Task: estimate the r²SCAN + one-dimensional multiphonon theory with HSE06 coupling result for interstitial ruthenium in alpha-aluminium oxide (net spin 2 μB at charge +4 and 1 μB at charge +3) (remark: the same atoms are lower as another defect; it has rearranged away from the named sites; an unsure charge correction; the repulsion is overstated; such values missed their lab check badly, and real capture can be far faster).
Answer: direct multiphonon capture cross-section at 300 K (hole capture at charge +3) 3.8e-23 cm²

Q: What does r²SCAN + one-dimensional multiphonon theory with HSE06 coupling give for nitrogen on the oxygen site in zinc monoxide (net spin 2 μB at charge +3 and 1 μB at charge +2) (remark: one charge is never the lowest (negative U); one charge would lose its carrier to a band; from an extrapolated curve; other routes probably dominate; such values missed their lab check badly, and real capture can be far faster)?
A: The direct multiphonon capture cross-section at 300 K (electron capture at charge +3) is 7.8e-15 cm².

Task: estimate the HISS + one-dimensional multiphonon theory with HSE06 coupling result for interstitial C in β-Si3N4 (P63/m) (net spin 1 μB at charge +3 and 0 μB at charge +2, in a metastable form at charge +2) (remark: the repulsion is overstated; such values missed their lab check badly, and real capture can be far faster).
Answer: direct multiphonon capture cross-section at 300 K (hole capture at charge +2) 3.2e-24 cm²

Q: What does HSE06 + one-dimensional multiphonon theory give for the complex formed by interstitial carbon and a substitutional gallium dopant in elemental silicon (net spin 1 μB at charge 0 and 0 μB at charge -1, in a metastable form at charge 0) (remark: other routes probably dominate; such values missed their lab check badly, and real capture can be far faster)?
A: The direct multiphonon capture cross-section at 300 K (electron capture at charge 0) is 4.5e-18 cm², the direct multiphonon capture cross-section at 150 K (electron capture at charge 0) is 6.1e-19 cm², the direct multiphonon capture cross-section at 450 K (electron capture at charge 0) is 2e-17 cm², the direct multiphonon capture coefficient at 300 K (electron capture at charge 0) is 9.2e-11 cm³/s and the activation energy of the capture cross-section near 300 K (electron capture at charge 0) is 0.09 eV.

Q: What does DD-r²SCAN + one-dimensional multiphonon theory with HSE06 coupling give for lithium on the hafnium site in monoclinic hafnium dioxide (net spin 2 μB at charge +1 and 1 μB at charge 0) (remark: the same atoms are lower as another defect; the host also self-traps holes; from an extrapolated curve; near or past the s-wave limit, so it only shows fast capture; such values missed their lab check badly, and real capture can be far faster)?
A: The direct multiphonon capture cross-section at 300 K (hole capture at charge 0) is 1.8e-14 cm².

Q: What does HSE06 + one-dimensional multiphonon theory give for Li on Ga's site in wurtzite GaN (P63mc) (net spin 3 μB at charge +1 and 2 μB at charge 0) (remark: the same atoms are lower as another defect; the spin is unsure; from an extrapolated curve; such values missed their lab check badly, and real capture can be far faster)?
A: The direct multiphonon capture cross-section at 300 K (hole capture at charge 0) is 9.7e-16 cm², the direct multiphonon capture cross-section at 150 K (hole capture at charge 0) is 3.5e-16 cm², the direct multiphonon capture cross-section at 450 K (hole capture at charge 0) is 1.6e-15 cm², the direct multiphonon capture coefficient at 300 K (hole capture at charge 0) is 9.7e-09 cm³/s and the activation energy of the capture cross-section near 300 K (hole capture at charge 0) is 0.04 eV.

Q: What does r²SCAN + one-dimensional multiphonon theory with HSE06 coupling give for interstitial rhodium in 4H-carborundum (P6₃mc) (net spin 2 μB at charge +1 and 1 μB at charge 0, in a metastable form at charge 0) (remark: the spin is unsure; the carrier changes its orbital on the way; one vibration describes it poorly; depends on where the coupling is taken; such values missed their lab check badly, and real capture can be far faster)?
A: The direct multiphonon capture cross-section at 300 K (hole capture at charge 0) is 2.9e-17 cm².

Task: estimate the HISS + one-dimensional multiphonon theory with HSE06 coupling result for a substitutional nitrogen dopant in germanium (net spin 1 μB at charge 0 and 0 μB at charge -1, in a metastable form at charge 0) (remark: from an extrapolated curve; such values missed their lab check badly, and real capture can be far faster).
Answer: direct multiphonon capture cross-section at 300 K (hole capture at charge -1) 5e-14 cm²

Task: estimate the r²SCAN + one-dimensional multiphonon theory with HSE06 coupling result for tellurium on the oxygen site in β-gallia (on the O site with 3 Ga neighbours at a mean 1.91 Å, net spin 1 μB at charge +1 and 0 μB at charge 0) (remark: one charge is never the lowest (negative U); other routes probably dominate; depends on where the coupling is taken; such values missed their lab check badly, and real capture can be far faster).
Answer: direct multiphonon capture cross-section at 300 K (electron capture at charge +1) 4.6e-16 cm²

Task: estimate the DD-r²SCAN + one-dimensional multiphonon theory with HSE06 coupling result for the complex formed by interstitial hydrogen and hafnium on the silicon site in low quartz (silicon(IV) oxide) (net spin 0 μB at charge +1 and 1 μB at charge 0) (remark: one charge is never the lowest (negative U); from an extrapolated curve; near or past the s-wave limit, so it only shows fast capture; depends on where the coupling is taken; such values missed their lab check badly, and real capture can be far faster).
Answer: direct multiphonon capture cross-section at 300 K (electron capture at charge +1) 5.5e-16 cm²

Task: estimate the r²SCAN + one-dimensional multiphonon theory with HSE06 coupling result for interstitial hydrogen in aluminium nitride (net spin 0 μB at charge +1 and 1 μB at charge 0, in a metastable form at charge 0) (remark: one charge is never the lowest (negative U); from an extrapolated curve; near or past the s-wave limit, so it only shows fast capture; such values missed their lab check badly, and real capture can be far faster).
Answer: direct multiphonon capture cross-section at 300 K (electron capture at charge +1) 8.7e-15 cm²

Task: estimate the HSE06 + one-dimensional multiphonon theory result for a vacancy of Ga in zinc-blende GaAs (F-43m) (net spin 1 μB at charge -2 and 0 μB at charge -3) (remark: such values missed their lab check badly, and real capture can be far faster).
Answer: direct multiphonon capture cross-section at 300 K (electron capture at charge -2) 2e-19 cm², direct multiphonon capture cross-section at 150 K (electron capture at charge -2) 6.8e-21 cm², direct multiphonon capture cross-section at 450 K (electron capture at charge -2) 7.4e-19 cm², direct multiphonon capture coefficient at 300 K (electron capture at charge -2) 9.6e-12 cm³/s and activation energy of the capture cross-section near 300 K (electron capture at charge -2) 0.10 eV